First-principles data

Within r2SCAN meta-GGA, the (221) surface plane of In3Pt2Pd3 (space group Cmmm, orthorhombic) is found to have a surface energy per unit area of 1.1 J/m².
Li3UO3N (space group Imm2) was studied in r2SCAN meta-GGA, where its modulus of elasticity in shear equals 64 GPa and its elastic modulus equals 156 GPa.